formula; symmetry; theory; result
trigonal Zr2HfC2N; P-3m1, trigonal; OFR2; near-Fermi-level density of states (DOS, window half-width ≈ 0.2 eV) 0.176 states/eV per atom
PtAu3; C2/m; r²SCAN+SOC; "near-Fermi-level density of states (DOS, window half-width ≈ 0.2 eV) 0.400 states/eV per atom; Fermi-surface average of vF 7.259 10⁵ m/s"